otherwise H-covered Si(111), reaction SiH3CH3(g) → SiH3* + CH3* (dissociative adsorption) at two neighbouring top atoms (bare Si and bare Si), 1.15 nm² cell
functional: transition-state theory on r2SCAN+rVV10
remark: this method missed its lab check on barriers
log10 of the rate in s⁻¹ per unoccupied site for gas-phase reactant at 1 Torr crossing the barrier at 400 °C: -3.6
log10 of the rate in s⁻¹ per unoccupied site for gas-phase reactant at 1 Torr crossing the barrier at 600 °C: -2.3
log10 of the rate in s⁻¹ per unoccupied site for gas-phase reactant at 1 Torr crossing the barrier at 800 °C: -1.5
log10 of the rate in s⁻¹ per unoccupied site for gas-phase reactant at 1 Torr crossing the barrier at 1000 °C: -0.9
log10 of the rate coefficient in s⁻¹ for crossing the barrier out of the adsorbed state at 400 °C: 4.6
log10 of the rate coefficient in s⁻¹ for crossing the barrier out of the adsorbed state at 600 °C: 6.2